Calculations on Re₂WRb₄O₁₂ (C2) with DFT (r2SCAN) yield a calculated Eg of 3.69 eV. With DFT (r2SCAN), we obtain for PbCsSb (Imm2) a volume per atom of 43.3 Å³/atom. With r²SCAN+rVV10, we obtain for Hf₂GaSr₂N₅ (P3m1) a volume per atom of 13.7 Å³/atom. Calculations on LiMg2Ga2 (R-3m) with DFT-PBEsol yield a density ρ of 3.55 g/cm3 and a density of states at the Fermi energy of 0.41 per eV per atom. Calculations on potassium trichloride (C2/m) with r²SCAN+rVV10 yield an enthalpy of formation of -1.23 eV/atom. Calculations on Sc₂NH (R3̄m) with DFT-PBE yield an enthalpy of formation of -1.14 eV/atom. Calculations on AgPd₃H (Pm3̄m) with DFT (r2SCAN) yield a magnetic moment of 0.00 μ_B/atom. With hybrid DFT (HSE06), we obtain for half-Heusler BiMgLi a magnetic moment of 0.00 μ_B/atom.